compound  space group  functional  band gap by r2SCAN0 [eV]
PbZn11Ti24O60  Imm2  r2SCAN0  4.75